Calculated properties

crystal & symmetry & system & measured & theory & remark & result \\
\hline
In3SbSe2 & No. 139 & +0.8% [110] uniaxial strain & - & DFT (LDA) & - & density of states within about 0.2 eV of the Fermi energy 0.335 states/eV per atom; strain energy 0.489 meV atom⁻¹; σ (uniaxial, tension positive) 0.790 GPa \\
NiAs-type MgS & - & - & MgS (Fm-3m): refractive index = 2.268 (at 589 nm, 298 K); MgS (rock salt, Fm-3m): electronic permittivity = 5.1 & r²SCAN+D4 & - & average electronic part of the relative permittivity 4.937; orientationally averaged refractive index in the long-wavelength limit 2.222; ne − no 0.004 \\
TiGaB & P-6m2 & -1% biaxial strain in the (0001) plane & - & DFT (r2SCAN) & - & calculated energy gap 0.00 eV \\
spinel MgV2O4 & No. 227 & ε_biax = +3% in the (001) plane & - & optB88-vdW & not the ground state & total magnetic moment per atom 0.56 Bohr magnetons per atom \\
Ru4NiPd3Si4 & No. 121 & - & - & DFT (r2SCAN) & - & density of states within about 0.4 eV of the Fermi energy 0.663 states/eV per atom; degree of spin polarisation around EF -17.85 %; maximum local spin moment 0.746 μ_B \\
diamond (C) & - & +1.2% [111] uniaxial strain & - & AIREBO (force field) & - & strain energy 3.559 meV atom⁻¹; σ (uniaxial, tension positive) 16.58 GPa \\
ScAgAlSn & Pmmm & - & - & vdW-DF2 & - & frequency of the lowest Γ-point optical mode (negative values denote imaginary frequencies) 40.20 cm^-1 \\
CsCl-type CoSi & Pm-3m & -2.25% biaxial strain in the (001) plane & - & MVS & - & density of states within about 0.2 eV of the Fermi energy 0.487 states/eV per atom; ⟨vF⟩ 3.208 10⁵ m/s; degree of spin polarisation around EF -52.57 %; maximum local spin moment 0.737 μ_B \\